Simulation summary

Q: What does PET-OMat-S (machine-learned potential) give for Ge5S6 (space group #12)?
A: The formation energy is -0.20 eV/atom.

Task: estimate the MACE-MPA-0 (machine-learned potential) result for the (001) surface of GeSiO4 (space group P-421m) (11.2 Å film).
Answer: surface energy 2.42 J/m2

Task: estimate the vdW-DF2 result for the (010) face of HgZnSSe (space group #6) (14.1 Å film).
Answer: calculated band gap 0.76 eV

Task: estimate the GGA-PBEsol result for ScTiCu4InGa (space group #123).
Answer: lattice constant a 4.509 Å, lattice constant c 5.939 Å, density 7.311 g/cm³, mean distance to the nearest neighbour 2.683 Å, mean distance from In to its 14 nearest neighbours 2.897 Å and mean distance from Ga to its 14 nearest neighbours 2.897 Å

Task: estimate the LDA result for Cu6Zn5Ge (space group #10).
Answer: density of states within about 0.4 eV of the Fermi level 0.251 states/eV per atom

Task: estimate the HSE result for Fe4Pt5Ni4 (space group #2).
Answer: density of states within about 0.4 eV of the Fermi level 0.237 states/eV per atom, spin polarisation near the Fermi level -3.01 % and largest spin moment on one atom 3.561 μB

Task: estimate the GGA-PBEsol result for the (101) surface of Sc3Co2Zn (space group P4/mmm) (8.9 Å film).
Answer: work function 3.58 eV

Task: estimate the LDA result for a lead-for-niobium substitution (Pb_Nb) in 1T-NbSe2 (11.1% Pb) (remark: doubtful: a reported test of magnetic order or of stability may not show what is said of it).
Answer: density of states within about 0.4 eV of the Fermi level 0.442 states/eV per atom

Q: What does WC give for the (001) face of MnFe2 (space group #69) (17.9 Å film)?
A: The density of states within about 0.2 eV of the Fermi level is 1.210 states/eV per atom, the spin polarisation near the Fermi level is 35.65 % and the largest spin moment on one atom is 2.172 μB.

Q: What does r2SCAN+SOC give for a gallium-for-indium substitution (Ga_In) in Mg7In (space group #225) (1 in 8) (remark: doubtful: it includes the strain energy of another functional's geometry)?
A: The substitution energy is 0.20 eV.

Q: What does HSE give for a neutral oxygen interstitial (O_i) in In3Ga3P4As2 (space group #25) (24-atom cell, from the pure elements) (remark: doubtful: it includes the strain energy of another functional's geometry)?
A: The formation energy is -1.60 eV.

Task: estimate the LDA result for Hf substituting for Ca in CaScSn6 (space group P4/mmm) (1 in 4).
Answer: density of states within about 0.4 eV of the Fermi level 0.518 states/eV per atom

Q: What does r2SCAN+SOC give for TiHf2NbC4 (space group R3m)?
A: The density of states within about 0.4 eV of the Fermi level is 0.215 states/eV per atom.

Q: What does HSE06+D3(BJ) give for a neutral Mo vacancy (next to 4 Se and 2 Te) in WMo3Se7Te (space group Pm) (24-atom cell)?
A: The calculated gap between filled and empty levels is 0.000 eV.

Task: estimate the PET-MAD-S 1.6 (machine-learned potential) result for Fr2ScInCl6 (space group #225) (remark: without LO-TO splitting).
Answer: highest zone-center phonon 271 cm-1

Q: What does r²SCAN give for Cd3Hg4ZnTe8 (space group Pm)?
A: The lattice constant a is 7.973 Å, the lattice constant b is 4.605 Å and the lattice constant c is 15.26 Å.